[r2SCAN meta-GGA] ordered Mg0.5Cd0.5O (space group R3m, no. 160): in-plane (ab) hole effective mass = 1.6 m0, effective mass of holes in the c direction = 26 m0